PBEsol on HSE06 geometries run on m-hafnium oxide, Ca_Hf-Nb_Hf pair, charge 0, spin 1/2, about C1 symmetry, nucleus: Hf with 7 O at 2.04 to 2.20 Å, 2.09 Å from the atom with the most spin (remark: this charge is never the stable one) finished: Voronoi spin population of the atom = -0.014 electrons
r²SCAN on HSE06 geometries run on 3C-SiC (F-43m), vanadium (V, which isn't a vacancy) on Si's site, 3C polytype, charge 0, spin 1/2, about D2d symmetry, nucleus: C with 4 Si at 1.88 to 1.89 Å, 4.76 Å from the atom with the most spin, mean of 8 alike finished: Voronoi spin population of the atom = 0.001 electrons
HSE run on silicon (Si), Au_Si-Te_Si pair, charge +1, spin 1, about C3v symmetry, nucleus: Si with 4 Si at 2.35 to 2.36 Å, 7.71 Å from the atom with the most spin, mean of 6 alike (remark: the ground state is unsure) finished: Voronoi spin population of the atom = 0.015 electrons, atomic s spin population ρ_s (PAW sphere) = 0.001 electrons, N_p↑ − N_p↓ in the atom's PAW sphere = 0.006 electrons, N_d↑ − N_d↓ in the atom's PAW sphere = 0.001 electrons
PBEsol on HSE06 geometries run on germanium (Ge), Sn_Ge-H_i pair, at the measured lattice, charge 0, spin 1/2, about C3v symmetry, nucleus: Ge with 4 Ge at 2.45 Å, 4.11 Å from the atom with the most spin, mean of 3 alike (remark: this charge is never the stable one; not a gapped ground state in this method; sensitive to the k-mesh) finished: Voronoi spin population of the atom = 0.011 electrons
r²SCAN on HSE06 geometries run on hafnon (hafnium silicate), Mn_Hf, charge 0, spin 3/2, about C2v symmetry, nucleus: Si with 4 O at 1.60 to 1.64 Å, 2.66 Å from the atom with the most spin finished: Voronoi spin population of the atom = 0.004 electrons
r²SCAN on HSE06 geometries run on monoclinic zirconia (#14), Ga_Zr-Hf_Zr pair, charge 0, spin 1/2, about C1 symmetry, nucleus: Zr with 7 O at 2.03 to 2.28 Å, 2.28 Å from the atom with the most spin (remark: a lower, rearranged state exists) finished: Voronoi spin population of the atom = -0.012 electrons
DD-PBE0 on HSE06 geometries run on gallium phosphide (GaP), Sb_Ga, charge -1, spin 1/2, about C3v symmetry, nucleus: Ga with 4 P at 2.35 to 2.37 Å, 3.29 Å from the atom with the most spin, mean of 3 alike finished: Voronoi spin population of the atom = 0.019 electrons
DD-PBE0 on HSE06 geometries run on HfZrO4 (Pc), Al on Zr's site next to W on Hf's site, polar orthorhombic phase, Hf and Zr in alternate (001) planes, charge +2, spin 1/2, about C1 symmetry, nucleus: W with 7 O at 1.83 to 2.20 Å, part of the defect, 3.27 Å from the atom with the most spin finished: Voronoi spin population of the atom = -0.002 electrons